Task: estimate the r2SCAN+U result for Rb$_{2}$KFeOF$_{5}$ in I4mm.
Answer: in-plane (ab) electron effective mass 5.0 mₑ and m$_{e}$* along c 1.4 mₑ

Task: estimate the r2SCAN+rVV10 result for NaCa2ScCl8 in P2/m.
Answer: electron effective mass at 18° from [10$\bar{1}$] 9.8 mₑ and electron effective mass at 21° from [101] 12 mₑ

Q: What does r2SCAN meta-GGA give for Th$_{2}$PON in P3m1?
A: The in-plane (ab) electron effective mass is 1.1 mₑ and the m$_{e}$* along c is 1.2 mₑ.

Task: estimate the r2SCAN meta-GGA result for Mg$_{4}$HgS$_{5}$ in R3m.
Answer: in-plane (ab) electron effective mass 0.23 mₑ and m$_{e}$* along c 0.73 mₑ

Q: What does r2SCAN meta-GGA give for Na5VO4F2 in Amm2?
A: The m$_{e}$* along c is 3.4 mₑ, the b-axis electron effective mass is 4.5 mₑ and the effective electron mass in the a direction is 18 mₑ.

Task: estimate the r2SCAN+U result for SrFe$_{4}$O$_{8}$ in P$\bar{1}$.
Answer: conduction-band effective mass at 4° from the a axis 1.5 mₑ and electron effective mass at 17° from the normal to the ac plane 4.0 mₑ

Task: estimate the r2SCAN meta-GGA result for trigonal WGaAcO₆ in No. 149.
Answer: in-plane (ab) electron effective mass 0.79 mₑ and m$_{e}$* along c 2.4 mₑ

Task: estimate the r2SCAN+rVV10 result for C$_{7}$H$_{7}$ClO$_{4}$ in P$\bar{1}$.
Answer: effective electron mass in the a direction 3.8 mₑ and effective mass of electrons at an angle of 10° to the crystallographic b axis 49 mₑ

Q: What does r2SCAN meta-GGA give for BeB$_{2}$C$_{2}$ in Pmmn?
A: The m$_{e}$* along c is 0.15 mₑ, the effective electron mass in the a direction is 0.16 mₑ and the b-axis electron effective mass is 0.56 mₑ.

Q: What does r2SCAN+U+rVV10 give for TlNiSbCl$_{6}$ in P312?
A: The in-plane (ab) electron effective mass is 13 mₑ.

Task: estimate the r2SCAN meta-GGA result for La$_{5}$CuS$_{8}$ in I$\bar{4}$.
Answer: in-plane (ab) electron effective mass 0.73 mₑ and m$_{e}$* along c 2.0 mₑ

Q: What does r2SCAN meta-GGA give for Tl2MgSiS4 in I-42m?
A: The in-plane (ab) electron effective mass is 0.61 mₑ and the m$_{e}$* along c is 0.16 mₑ.

Q: What does r2SCAN meta-GGA give for Ba$_{2}$TmO$_{3}$F in P4/nmm?
A: The in-plane (ab) electron effective mass is 0.54 mₑ and the m$_{e}$* along c is 2.6 mₑ.

Task: estimate the r2SCAN+U result for FeSnWO$_{6}$ in C2/c.
Answer: electron effective mass at 19° from [101] 1.1 mₑ, electron effective mass at 12° from [10$\bar{1}$] 2.0 mₑ and b-axis electron effective mass 2.3 mₑ

Task: estimate the r2SCAN+rVV10 result for Si2H2S3 in P-421c.
Answer: in-plane (ab) electron effective mass 0.91 mₑ and m$_{e}$* along c 1.1 mₑ

Task: estimate the r2SCAN+U+rVV10 result for KMn$_{2}$VCl$_{8}$ in C2/m.
Answer: effective electron mass in the a direction 10 mₑ and b-axis electron effective mass 15 mₑ

Q: What does r2SCAN+U give for Li4CrNbW2O12 in P1?
A: The effective mass of electrons at an angle of 7° to the crystallographic b axis is 0.86 mₑ, the electron effective mass m* along a direction tilted 8° from the reciprocal axis a* is 2.9 mₑ and the electron effective mass at 5° from c* is 5.2 mₑ.

Task: estimate the r2SCAN+U+rVV10 result for CoTcO$_{4}$Br in P$\bar{1}$.
Answer: electron effective mass at 6° from [111] 9.7 mₑ, electron effective mass at 13° from [01$\bar{1}$] 24 mₑ and conduction-band effective mass at 19° from the a axis 49 mₑ

Q: What does r2SCAN meta-GGA give for NaLiCuBr3 in P21/m?
A: The b-axis electron effective mass is 0.35 mₑ, the conduction-band effective mass at 6° from the a axis is 0.41 mₑ and the electron effective mass at 6° from c* is 0.58 mₑ.

Q: What does r2SCAN meta-GGA give for BaY$_{2}$F$_{8}$ in C2/m?
A: The electron effective mass at 8° from c* is 1.1 mₑ, the conduction-band effective mass at 8° from the a axis is 1.3 mₑ and the b-axis electron effective mass is 1.8 mₑ.

Task: estimate the r2SCAN+rVV10 result for Cs$_{2}$Zr$_{7}$CCl$_{18}$ in R$\bar{3}$.
Answer: in-plane (ab) electron effective mass 45 mₑ and m$_{e}$* along c 11 mₑ

Task: estimate the r2SCAN+rVV10 result for Cs$_{2}$O$_{2}$ in Immm.
Answer: m$_{e}$* along c 0.55 mₑ, effective electron mass in the a direction 0.56 mₑ and b-axis electron effective mass 0.70 mₑ

Q: What does r2SCAN meta-GGA give for BaAgF$_{4}$ in I4/mcm?
A: The in-plane (ab) electron effective mass is 25 mₑ.

Task: estimate the r2SCAN+rVV10 result for C$_{10}$H$_{8}$Er$_{2}$N$_{4}$O$_{14}$S in C2/c.
Answer: m$_{e}$* along c 4.2 mₑ and b-axis electron effective mass 11 mₑ

Q: What does r2SCAN meta-GGA give for Li$_{2}$Ti$_{2}$CoRhSi$_{2}$ in P$\bar{4}$m2?
A: The in-plane (ab) electron effective mass is 3.2 mₑ and the m$_{e}$* along c is 2.0 mₑ.

Q: What does r2SCAN meta-GGA give for BiInAl$_{2}$S$_{6}$ in C2/c?
A: The electron effective mass at 17° from [10$\bar{1}$] is 0.51 mₑ, the electron effective mass at 18° from [101] is 1.1 mₑ and the b-axis electron effective mass is 1.5 mₑ.

Q: What does r2SCAN+rVV10 give for YAgTeS in P2$_{1}$?
A: The electron effective mass at 9° from [10$\bar{1}$] is 0.51 mₑ, the electron effective mass at 17° from [101] is 0.69 mₑ and the b-axis electron effective mass is 0.90 mₑ.

Task: estimate the r2SCAN+U result for MgMn$_{2}$(PO$_{4}$)$_{2}$ in C2.
Answer: b-axis electron effective mass 0.48 mₑ, electron effective mass in a direction tilted 18 degrees from the c axis 0.51 mₑ and electron effective mass m* along a direction tilted 18° from the reciprocal axis a* 0.57 mₑ

Task: estimate the r2SCAN+U result for Ag2CrF5 in Immm.
Answer: b-axis electron effective mass 0.57 mₑ, effective electron mass in the a direction 0.61 mₑ and m$_{e}$* along c 0.75 mₑ

Task: estimate the r2SCAN+rVV10 result for LiHgI3 in Cmc21.
Answer: effective electron mass in the a direction 0.40 mₑ, m$_{e}$* along c 0.40 mₑ and b-axis electron effective mass 0.93 mₑ

Task: estimate the r2SCAN meta-GGA result for Nd$_{4}$Cu(TeO$_{3}$)$_{5}$Cl$_{3}$ in C2.
Answer: b-axis electron effective mass 1.2 mₑ, electron effective mass in a direction tilted 5 degrees from the c axis 8.3 mₑ and electron effective mass m* along a direction tilted 5° from the reciprocal axis a* 25 mₑ

Task: estimate the r2SCAN+U result for Rb$_{3}$FeO$_{3}$ in C2/m.
Answer: electron effective mass at 4° from [101] 0.60 mₑ, electron effective mass at 2° from [10$\bar{1}$] 0.69 mₑ and b-axis electron effective mass 0.71 mₑ